Calculated properties

1. ZnHg2Te3 (Cc, No. 9): r²SCAN+rVV10 net magnetic moment μ 0.00 μB/atom
2. Fe5O8 (P43212, No. 96): HSE06 (remark: the magnetic order is undecided) net magnetic moment μ 0.31 μB/atom
3. Mn2Lu2O5 (P-3m1, No. 164): r²SCAN+U net magnetic moment μ 0.00 μB/atom
4. PtS (platinum monosulfide) (R-3m, No. 166): r²SCAN+rVV10 net magnetic moment μ 0.00 μB/atom
5. TiHf2N4 (P2/c, No. 13): r²SCAN net magnetic moment μ 0.00 μB/atom
6. K14LaTcSi4O20 (I-4): r²SCAN net magnetic moment μ 0.00 μB/atom
7. FeCN3H6S2 (C2/c, No. 15): r²SCAN+rVV10 net magnetic moment μ 0.00 μB/atom
8. IrTeF7 (P21/c): r²SCAN+rVV10 net magnetic moment μ 0.00 μB/atom
9. VSnO2 (Pc, No. 7): r²SCAN+U+rVV10 (remark: the magnetic order is undecided) net magnetic moment μ 0.00 μB/atom
10. GaCo6Ta (Fm-3m, No. 225): r²SCAN (remark: the magnetic order is undecided) net magnetic moment μ 0.00 μB/atom
11. HfSe (P-6m2, No. 187): r²SCAN net magnetic moment μ 0.00 μB/atom
12. SnZrMgO4 (P21/c, No. 14): r²SCAN+rVV10 net magnetic moment μ 0.00 μB/atom
13. IrZrPtS5 (P3m1, No. 156): r²SCAN+rVV10 net magnetic moment μ 0.00 μB/atom
14. Y2Ge3N4 (P21/c, No. 14): r²SCAN net magnetic moment μ 0.00 μB/atom
15. Fe5V12B2 (P4/mbm, No. 127): r²SCAN (remark: the magnetic order is undecided) net magnetic moment μ 0.30 μB/atom
16. Al2O3 (aluminum oxide) (P4/m, No. 83): r²SCAN net magnetic moment μ 0.00 μB/atom
17. CsCN (cesium cyanide) (R3m, No. 160): r²SCAN net magnetic moment μ 0.00 μB/atom
18. BaPdAl2O5 (Ama2): r²SCAN net magnetic moment μ 0.00 μB/atom
19. A-site-ordered perovskite Fe4Cu3SmO12: r²SCAN+U (remark: 4f moments left out) net magnetic moment μ 0.00 μB/atom
20. Ir3Si2 (P-3m1): r²SCAN net magnetic moment μ 0.00 μB/atom
21. Ta2Se5 (C2/m, No. 12): r²SCAN+rVV10 net magnetic moment μ 0.00 μB/atom
22. ScCuLi2N2 (R-3m, No. 166): PBEsol net magnetic moment μ 0.00 μB/atom
23. Co2V3Si (Fd-3m, No. 227): r²SCAN net magnetic moment μ 0.67 μB/atom
24. Al4Cd7CaAs4S8 (Cm, No. 8): r²SCAN+rVV10 net magnetic moment μ 0.00 μB/atom
25. ZnB4Sb3 (P-1, No. 2): r²SCAN+rVV10 net magnetic moment μ 0.00 μB/atom
26. Re9Ge (Amm2, No. 38): r²SCAN net magnetic moment μ 0.00 μB/atom
27. CoNi2MgO6 (R3, No. 146): r²SCAN+U net magnetic moment μ 0.00 μB/atom
28. Cs14Te3P4O16 (P1, No. 1): r²SCAN net magnetic moment μ 0.00 μB/atom
29. Hf5C2 (P63/mmc, No. 194): r²SCAN net magnetic moment μ 0.00 μB/atom
30. Sn2LaBaN3 (Cmcm, No. 63): r²SCAN net magnetic moment μ 0.00 μB/atom
31. NiS (nickel monosulfide) (Fm-3m, No. 225): r²SCAN net magnetic moment μ 0.00 μB/atom
32. K2Si2O5·10H2O (C2, No. 5): r²SCAN+rVV10 net magnetic moment μ 0.00 μB/atom